Computed values

Crystal  Case  Method  Remark  Result
interstitial O near the interface of Al2SiO5 on GaN(0001)  3.1 Å into the amorphous Al2SiO5 from interface 2, the N face, (000-1), of GaN against Al2SiO5, bonded to 1 Al + 1 O at charge +1, bonded to 1 Al + 1 Si at charge -2  HISS  one site in one model; includes a wider rearrangement of the stack; the defect moves or rebonds away from this site; the same calculation in HSE06 missed its lab check  U_eff = E(q+1) + E(q−1) − 2E(q) at q = -1 -0.26 eV
In vacancy near the interface of pseudomorphic In0.5Ga0.5As on InP(001)  in In0.5Ga0.5As, 5.1 Å from interface 1, bonded to 4 As atoms  HSE06  one site in one model; the defect moves or rebonds away from this site; this method missed its lab check  U_eff = E(q+1) + E(q−1) − 2E(q) at q = -1 0.03 eV
near-interface N vacancy in Si3N4/GaN(1-100)  0.5 Å into GaN from interface no. 2, site having 3 Ga and 1 Si atoms as bonding partners  HISS  one site in one model; includes a wider rearrangement of the stack; involves a charge at which the stack's own anions bond to each other; not converged with the cell's size; the same calculation in HSE06 missed its lab check  U_eff = E(q+1) + E(q−1) − 2E(q) at q = +2 -1.07 eV
Ga vacancy near the pseudomorphic Al0.25Ga0.75N/GaN(0001) interface  3.6 Å into GaN from interface 1, Ga-polarity (0001) face of GaN touching Al0.25Ga0.75N, 4 bonds to N  HISS  one site in one model; the defect moves or rebonds away from this site; includes a wider rearrangement of the stack; the same calculation in HSE06 missed its lab check  U_eff = E(q+1) + E(q−1) − 2E(q) at q = +3 1.22 eV
interstitial C near the interface of SiO2 on 4H-SiC(1-100)  1.1 Å into the amorphous SiO2 from interface 1, bonded to 1 C + 1 O at charge +2, bonded to 1 O at charge -2  HSE06  one site in one model; includes a wider rearrangement of the stack; its rebonding leaves an atom further out short of a bond; this method missed its lab check  U_eff = E(q+1) + E(q−1) − 2E(q) at q = +1 1.69 eV; U_eff = E(q+1) + E(q−1) − 2E(q) at q = 0 1.27 eV; U_eff = E(q+1) + E(q−1) − 2E(q) at q = -1 0.70 eV
interstitial hydrogen near the interface between Al2O3 and Ge(001)  0.5 Å into the amorphous Al2O3 from interface 2, the lower (001) face of Ge against Al2O3, bonded to 1 O at charge +1, bonded to 1 O at charge -1  HISS  one site in one model; the H stays a proton, with its electrons on the stack's own atoms; not converged with the cell's size; the same calculation in HSE06 missed its lab check  U_eff = E(q+1) + E(q−1) − 2E(q) at q = 0 -2.32 eV
interstitial O2 molecule in amorphous In-Ga-Zn oxide (In:Ga:Zn = 1:1:2)  at the edge of a void, where it stays an S = 1 O2 molecule at net charge 0, neither O attached to a metal atom  r²SCAN  a learned potential made the glass; not checked against measurements, and a related check on crystals missed; one site in one model; includes a lasting rearrangement of the glass  effective U of the defect 0.28 eV
interstitial O2 in amorphous In-Ga-O (In:Ga = 1:5)  at the edge of a void, where it stays an S = 1 O2 molecule at net charge 0, neither O attached to a metal atom  HSE06 (relaxed in HSE06)  a learned potential made the glass; not checked against measurements, and a related check on crystals missed; one site in one model  effective U of the defect 0.67 eV